First-principles data

compound, symmetry, case, experiment, functional, remark, result
CdSnO₃ (cadmium tin oxide), #11, "(010) surface, 8.1 Å slab", -, HSE06, -, CBM depth below vacuum 4.42 eV
Be₃Nb intermetallic, #166, "point defect Va_{Be}⁰ (site 3 of 3), Nb-rich limit, 48-atom supercell", -, PET-MAD-S 1.6 (machine-learned potential), -, defect formation energy 1.93 eV
NaTbSe₂ (sodium terbium selenide), #166, "(112̄0) surface, 8.2 Å slab", -, PBEsol, -, average nearest-neighbor distance 2.779 Å; separation of the film's two opposite outermost atomic planes 6.321 Å; separation of the closest pair of atoms 2.710 Å
InGa₄Al₃P₈ (indium gallium aluminum phosphide), #111, "point defect Sb_{P} (next to 1 Al, 2 Ga and 1 In), 1 out of 16", -, mBEEF, doubtful: it includes the strain energy of another functional's geometry, ΔE_sub 1.15 eV
(110) NaO₃Cl surface, #198, 9.3 Å slab, -, HSE06, -, CBM depth below vacuum 0.98 eV
CaCu2As2, P4/nmm, "(100) surface, 6.2 Å film", -, HSEsol, doubtful: it includes the strain energy of another functional's geometry, surface energy 0.93 J/m²
Nb₈Sn₃AuC₄ (niobium tin gold carbide), #44, -, -, PET-OMat-S (machine-learned potential), -, G_VRH 81.82 GPa; E_Hill 210.5 GPa; highest phonon frequency at q = 0 for the cell used in the calculation 627.9 cm-1; mixing energy relative to Nb₂AuC and Nb₂SnC in the P63/mmc structure -15.76 meV per atom; isotropic Poisson ratio (VRH) 0.286; vL (polycrystal) 5.577 km s⁻¹
ZnTi₄GeC₂, #187, -, -, r2SCAN, -, a 3.066 Å; unit cell dimension c 13.26 Å; volumetric mass density 5.436 g/cm^3; average nearest-neighbor distance 2.281 Å; separation of the closest pair of atoms 2.105 Å
zircon-type VYO₄, -, "point defect Ba_{Y}, 1 out of 6", "undoped VYO4 (I41/amd): optical gap = 4.0 eV (absorption edge, approximate)", PBE0-1/3, -, calculated largest gap near EF 4.083 eV; calculated E_LUMO − E_HOMO 0.000 eV; total spin moment per cell 1 μ_B; maximum local spin moment 0.163 μ_B
CuHg2BSe2S2, P1, -, -, PET-MAD-S 1.6+D3(BJ) (machine-learned potential), -, mixing energy relative to CuHg₂BS₄ and CuHg₂BSe₄ in the I4̄ structure 2.220 meV per atom
W3MoCr2, P4/mmm, -, -, PET-OMat-S (machine-learned potential), -, G_VRH 121.5 GPa; E_Hill 316.5 GPa; single-crystal elastic constant C11 463.6 GPa; single-crystal elastic constant C12 165.5 GPa; single-crystal elastic constant C13 170.2 GPa; single-crystal elastic constant C33 468.5 GPa
Mn₄Pd₅Ag intermetallic, #123, -, -, r2SCAN, not the ground state, mean density of states in a window of roughly ±0.4 eV centred on EF 0.338 states/eV per atom; spin polarisation near the Fermi level -25.57 %; maximum local spin moment 4.252 μ_B
ZrNi₂Si₂ (zirconium nickel silicide), #129, "(100) surface, 3.8 Å slab", -, HSE06, doubtful: it includes the strain energy of another functional's geometry, surface energy 1.98 J/m²
MoSiGe, #153, -, -, r2SCAN, -, mean atomic volume 14.2 A^3/atom
Ba2CaTaO6, C2/m, "(010) surface, 11.9 Å film", -, HSE06, -, WF 6.25 eV
PdCu₃ intermetallic, #194, -, -, PBEsol, -, mean density of states in a window of roughly ±0.2 eV centred on EF 0.355 states/eV per atom
SmNi₂Ge₂ (samarium nickel germanide), #139, -, -, PBEsol, -, net spin moment 1.16 μB/atom
Sn₂MnTe₄ (tin manganese telluride), #12, "(110) surface, 11.7 Å slab", -, PBEsol, -, surface energy 0.36 J/m²
Ba2CuTeO6, I4/mmm, "Se substituting for Te, 1 in 4", -, PBEsol, "doubtful: the moment doesn't fit the electron count, so bands are partly filled on this k-mesh", mean density of states in a window of roughly ±0.4 eV centred on EF 0.320 states/eV per atom; spin polarisation near the Fermi level -26.10 %; total spin moment per cell 3.321 μ_B; maximum local spin moment 0.540 μ_B
InGa4NAs4, R3m, -, -, HSE06, doubtful: it includes the strain energy of another functional's geometry, formation enthalpy -0.30 eV/atom
NaRhS2, P-3m1, "(11-20) surface, 10.8 Å film", -, HSE12s, doubtful: it includes the strain energy of another functional's geometry, surface energy 1.12 J/m²
BaSr₂Lu₄O₉ (barium strontium lutetium oxide), #155, -, -, HSE06, -, mean atomic volume 15.8 A^3/atom
MgCoO3, R-3, "(10-11) surface, 8.1 Å film", -, HSE06, -, maximum local spin moment 2.199 μ_B
UCuBi₂ intermetallic, #129, "(100) surface, 9.0 Å slab", -, HSE06, not the ground state, WF 3.94 eV
ZrTa₂C₃ (zirconium tantalum carbide), #15, -, -, HISS+SOC, -, mean density of states in a window of roughly ±0.4 eV centred on EF 0.220 states/eV per atom
(100) melilite-type CuBa₂Ge₂O₇ surface, -, 12.7 Å slab, -, PBEsol, -, surface energy 1.38 J/m²
BiTe2Br4, P-1, "Sb substituting for Te (site 2 of 2), 1 in 8", -, HSEsol, doubtful, calculated largest gap near EF 0.816 eV
Gd₂OS₂, #14, -, -, r2SCAN, -, maximum local spin moment 6.926 μ_B
stannite SnCdCu₂S₄, #121, -, band gap = 1.38 eV (tetragonal), HSE06, doubtful, calculated largest gap near EF 1.069 eV
Cu₂Sb₃ (copper antimonide), #167, "(101̄1) surface, 14.0 Å slab", -, HISS, -, calculated energy gap 0.00 eV
FeCo₄ intermetallic, -, "(0001)-oriented film, t_film ≈ 8 Å, surface ∥ parent {111}_cubic, outermost Co → Ni", -, r2SCAN, -, WF 4.28 eV
Pt₃Cu₂ intermetallic, #83, "(110) surface, 4.3 Å slab", -, PBEsol, -, surface energy 2.28 J/m²